Calculations on Rh5CuZn4 in P4/mmm with DFT (r2SCAN) yield a mean atomic volume of 13.2 Å³ per atom.

With r²SCAN+rVV10, we obtain for PdH2I8 in P-1 an E above hull of 37 meV atom⁻¹, a cohesive energy per atom of 1.93 eV atom⁻¹, a ρ of 4.91 g/cc and a DFT+SOC formation energy of -0.033 eV atom⁻¹.

Calculations on MgPdP in P21/m with DFT (r2SCAN) yield a palladium 4d occupation number per atom of 9.3, a Pd 4d-band center vs. EF (occupied states) of -3.71 eV, a phosphorus 3p occupation number per atom of 4.3 and a P 3p-band center vs. EF (occupied states) of -3.96 eV.

Calculations on Cs3CaGe2Cl9 in P-3m1 with r²SCAN+SOC yield a band gap Eg including spin-orbit coupling (r2SCAN) of 2.76 eV.